At the LDA level, Cs2Ba25Ti2O28 in P4mm (compare: mixture) shows a volume in LDA of 22.36 Å³ per atom and a formation energy in LDA of -2.789 eV per atom. According to HSE06, Lu<sub>3</sub>O<sub>12</sub>Sb<sub>5</sub> in I-43m, cubic has a theoretical band gap of 4.21 eV. At the r²SCAN+rVV10 level, the (010) surface of InCl in Cmcm shows an ionization potential of 4.36 eV. At the r²SCANh level, O<sub>40</sub>OsSr<sub>16</sub>W<sub>7</sub> in P1, triclinic (remark: the magnetic order is undecided) shows a largest atomic moment of 0.79 μB and a magnetisation of 0.03 T. According to r2SCAN, LaCu3Ga2Rh2O12 in Pn-3 has a density of 7.14 g/cm³, an energy above competing phases of 7 meV/atom and a cohesive energy of 4.84 eV/atom. At the a learned potential, on slabs that it relaxed and DFT didn't level, GeIrLi<sub>2</sub> in F-43m, cubic shows a mean surface energy of the equilibrium shape, from slabs that a learned potential relaxed and DFT didn't of 1.01 J/m², a share of the equilibrium shape on its main form of face, from slabs that a learned potential relaxed and DFT didn't of 94 %, a flatness of the equilibrium shape, from slabs that a learned potential relaxed and DFT didn't of 1, an elongation of the equilibrium shape, from slabs that a learned potential relaxed and DFT didn't of 1 and a sphericity of the equilibrium shape, from slabs that a learned potential relaxed and DFT didn't of 0.87. At the r2SCAN level, Tb<sub>13</sub>Mg<sub>45</sub>Si in R3m shows a bulk modulus of 43 GPa. At the r2SCAN level, the (111) surface of Rb2ZnH4 in Pnma shows a surface energy of 0.27 J/m². According to r2SCAN, the (101) surface of MnP-type TeZr in Pnma, orthorhombic (remark: on (101), with the saddle 0.33 eV below the gas) has a barrier to splitting gaseous N2 in r2SCAN of 0.00 eV. At the r²SCAN+rVV10 level, Mg2ZnBeTe4 in Pmn21 shows a shear modulus of 19 GPa and a Young's modulus of 50 GPa. According to r2SCAN, the (0001) surface of HgN<sub>3</sub>Zr<sub>4</sub> in P6<sub>3</sub>/mmc, hexagonal has a work function of 3.90 eV. According to r²SCAN+rVV10, Gd<sub>4</sub>O<sub>9</sub> in Cm, monoclinic has a shear modulus of 35 GPa and a Young's modulus of 96 GPa. At the r2SCAN level, the (10-11) surface of RbSeTeY in R3m, rhombohedral shows a surface energy of 0.44 J/m². At the r2SCAN level, Ag<sub>2</sub>Sc<sub>3</sub>Zn<sub>2</sub> in I4mm, tetragonal shows a bulk modulus of 88 GPa. According to r2SCAN, the (11-22) surface of O<sub>8</sub>Ti<sub>3</sub>Zn<sub>2</sub> in P6<sub>3</sub>mc, hexagonal has a surface energy of 1.16 J/m². At the r²SCAN, against HSE06's band edges level, a substitutional Li impurity at the Zn site (Li<sub>Zn</sub>) in MgO<sub>8</sub>TeZn<sub>4</sub> in P4<sub>3</sub>2<sub>1</sub>2, tetragonal shows a defect's acceptor level, above the valence-band top of 1.08 eV and a defect's deepest level, from the nearer band edge of 1.08 eV. According to r²SCAN+rVV10, the (100) surface of S<sub>3</sub>Ti in P2<sub>1</sub>/m, monoclinic has a surface energy of 0.35 J/m². At the r2SCAN level, the (110) surface of cubic perovskite O<sub>3</sub>SrTa shows a surface energy of 1.31 J/m². At the r2SCAN level, HfLaO<sub>6</sub>Ta in Pna2<sub>1</sub>, orthorhombic shows an energy of formation of -3.62 eV per atom. At the r2SCAN level, NiCu4Zn in Cmmm shows a volume of 11.5 Å³ per atom. According to r²SCAN+rVV10, the (130) surface of KMoPb<sub>12</sub>S<sub>14</sub> in P1, triclinic has a surface energy of 0.42 J/m². At the r²SCAN+rVV10 level, HfO<sub>5</sub>SiSr in C2/c, monoclinic shows a volume of 13.2 Å³ per atom. According to r2SCAN, bcc Na has a density of 1.01 g/cm³, a cohesive energy of 1.08 eV/atom and a states at Fermi level of 0.447 per eV per atom. In the lab, it shows a density of 0.971 g/cm³ (at STP) and a cohesive energy of 25.9 kcal/mol. At the r2SCAN level, Ba<sub>2</sub>Cu<sub>21</sub>Mg<sub>14</sub>Pt<sub>8</sub> in P-3m1, trigonal shows an energy of formation of -0.38 eV per atom.